DFT results

| Compound | Symmetry | Theory | Result | measured |
|---|---|---|---|---|
| tetragonal Al2Rh3Co3 | P4/mmm | r²SCAN | crystal density 8.93 g cm⁻³; crystal binding energy relative to isolated atoms 5.28 eV atom⁻¹; Fermi-level density of states 0.53 per eV per atom | - |
| tetragonal Al2Ga2Zn15HgS16Cl12 | P-4 | r2SCAN+rVV10 | crystal density 3.66 g cm⁻³; ΔE vs. competing phases 27 meV/atom; crystal binding energy relative to isolated atoms 3.31 eV atom⁻¹ | - |
| monoclinic ZnCsPH4Br4 | P21/c | r²SCAN | crystal density 3.40 g cm⁻³; ΔE vs. competing phases -12 meV/atom; crystal binding energy relative to isolated atoms 2.65 eV atom⁻¹ | - |
| Si2O3S | C2/m | r2SCAN+rVV10 | crystal density 1.80 g cm⁻³; ΔE vs. competing phases 77 meV/atom; crystal binding energy relative to isolated atoms 5.95 eV atom⁻¹ | - |
| tetragonal TiScCN | P4/nmm | r²SCAN | crystal density 4.58 g cm⁻³; ΔE vs. competing phases 61 meV/atom; crystal binding energy relative to isolated atoms 6.80 eV atom⁻¹; Fermi-level density of states 0.10 per eV per atom | - |
| monoclinic Sn4LiSe8 | C2/m | r²SCAN | crystal density 5.38 g cm⁻³; ΔE vs. competing phases 27 meV/atom; crystal binding energy relative to isolated atoms 3.21 eV atom⁻¹; Fermi-level density of states 0.25 per eV per atom | - |
| tetragonal manganese mononitride | P4/mmm | r²SCAN | crystal density 6.09 g cm⁻³; ΔE vs. competing phases 25 meV/atom; crystal binding energy relative to isolated atoms 4.57 eV atom⁻¹; Fermi-level density of states 0.29 per eV per atom | - |
| Rb32ThTi7O32 | P1 | r2SCANh | crystal density 4.04 g cm⁻³; ΔE vs. competing phases 10 meV/atom | - |
| tetragonal Os12CsSi10As2 | P4/mmm | r²SCAN | crystal density 12.49 g cm⁻³; ΔE vs. competing phases 72 meV/atom; crystal binding energy relative to isolated atoms 6.32 eV atom⁻¹; Fermi-level density of states 0.33 per eV per atom | - |
| triclinic WNb4O13 | P1 | r²SCAN | crystal density 5.82 g cm⁻³; ΔE vs. competing phases 30 meV/atom; crystal binding energy relative to isolated atoms 6.66 eV atom⁻¹ | - |
| monoclinic InCd3MgLiO6 | C2 | r²SCAN | crystal density 6.86 g cm⁻³; ΔE vs. competing phases 40 meV/atom; crystal binding energy relative to isolated atoms 3.88 eV atom⁻¹ | - |
| rhombohedral Mo6BiTe6I | R-3 | rev-vdW-DF2 | crystal density 7.76 g cm⁻³; ΔE vs. competing phases 55 meV/atom; Fermi-level density of states 0.55 per eV per atom | - |
| tetragonal Pd5SmSi | P4/mmm | r²SCAN | crystal density 10.16 g cm⁻³; ΔE vs. competing phases 12 meV/atom; Fermi-level density of states 0.13 per eV per atom | - |
| Li2V4O11 | P-1 | r2SCAN+U+rVV10 | crystal density 2.49 g cm⁻³; ΔE vs. competing phases 50 meV/atom | - |
| SiNF | P-3m1 | vdW-DF-cx | crystal density 2.82 g cm⁻³; ΔE vs. competing phases 123 meV/atom | - |
| tetragonal Li8Te2SeS | I4/mmm | r²SCAN | crystal density 2.96 g cm⁻³; ΔE vs. competing phases 32 meV/atom; crystal binding energy relative to isolated atoms 3.19 eV atom⁻¹ | - |
| orthorhombic Y6Ge4SiTe | Cmcm | r²SCAN | crystal density 5.73 g cm⁻³; ΔE vs. competing phases 55 meV/atom; crystal binding energy relative to isolated atoms 4.99 eV atom⁻¹; Fermi-level density of states 0.47 per eV per atom | - |
| monoclinic ZrPtBa3Se2S4 | Cc | r²SCAN | crystal density 5.40 g cm⁻³; ΔE vs. competing phases 57 meV/atom; crystal binding energy relative to isolated atoms 5.01 eV atom⁻¹ | - |
| Rb3MnRh2Sn5O16 | P-1 | r²SCAN | crystal density 4.95 g cm⁻³; ΔE vs. competing phases 23 meV/atom; crystal binding energy relative to isolated atoms 4.61 eV atom⁻¹ | - |
| tetragonal MoPb15S16 | I4/mmm | r2SCAN+rVV10 | crystal density 7.49 g cm⁻³; ΔE vs. competing phases 70 meV/atom; crystal binding energy relative to isolated atoms 3.77 eV atom⁻¹; Fermi-level density of states 0.12 per eV per atom | - |
| SrHf2Ta4N10 | Amm2 | r²SCAN | crystal density 9.78 g cm⁻³; ΔE vs. competing phases 96 meV/atom; crystal binding energy relative to isolated atoms 6.91 eV atom⁻¹ | - |
| trigonal indium(III) selenide | P-3m1 | r2SCAN+rVV10 | crystal density 5.99 g cm⁻³; ΔE vs. competing phases 20 meV/atom; crystal binding energy relative to isolated atoms 3.33 eV atom⁻¹ | In2Se3 (phase not stated): cohesive energy = 3.05 eV per atom (heats of formation); In2Se3 (α): density = 5.77 g/cm³ (X-ray density) |
| rhombohedral Os3WZr3 | R-3 | r²SCAN | crystal density 14.13 g cm⁻³; ΔE vs. competing phases 118 meV/atom; crystal binding energy relative to isolated atoms 7.48 eV atom⁻¹; Fermi-level density of states 0.21 per eV per atom | - |
| triclinic Ta4Ti9NaNS25 | P1 | r²SCAN | crystal density 3.75 g cm⁻³; ΔE vs. competing phases 30 meV/atom; crystal binding energy relative to isolated atoms 5.25 eV atom⁻¹; Fermi-level density of states 0.38 per eV per atom | - |
| hexagonal Be12GeSi8B3C9N3 | P63cm | r²SCAN | crystal density 3.09 g cm⁻³; ΔE vs. competing phases 97 meV/atom; crystal binding energy relative to isolated atoms 5.56 eV atom⁻¹ | - |
| trigonal RuMgS2 | P-3m1 | r²SCAN | crystal density 4.89 g cm⁻³; ΔE vs. competing phases 222 meV/atom; crystal binding energy relative to isolated atoms 4.36 eV atom⁻¹ | - |
| Zn3InGaO6 | R3m | r²SCAN | crystal density 6.13 g cm⁻³; crystal binding energy relative to isolated atoms 4.22 eV atom⁻¹ | - |
| double perovskite OsBa2LiO6 | - | r²SCAN | crystal density 7.09 g cm⁻³; ΔE vs. competing phases -70 meV/atom; crystal binding energy relative to isolated atoms 5.31 eV atom⁻¹ | - |
| trigonal CrGa2Se4 | P-3m1 | r2SCAN+rVV10 | crystal density 5.12 g cm⁻³; ΔE vs. competing phases 66 meV/atom; crystal binding energy relative to isolated atoms 3.63 eV atom⁻¹; Fermi-level density of states 0.39 per eV per atom | - |
| Hf2ZrAlC2 | P63/mmc | r²SCAN | crystal density 8.91 g cm⁻³; ΔE vs. competing phases 35 meV/atom; crystal binding energy relative to isolated atoms 7.08 eV atom⁻¹; Fermi-level density of states 0.23 per eV per atom | - |
| Cr2GaN | P63/mmc | r²SCAN | crystal density 6.70 g cm⁻³; ΔE vs. competing phases 33 meV/atom; crystal binding energy relative to isolated atoms 4.11 eV atom⁻¹; Fermi-level density of states 0.48 per eV per atom | density = 6.82 g/cm³ (theoretical density from lattice parameters) |
| Nb11RuSi24 | C222 | GGA-PBEsol | crystal density 5.83 g cm⁻³; ΔE vs. competing phases 16 meV/atom; Fermi-level density of states 0.37 per eV per atom | - |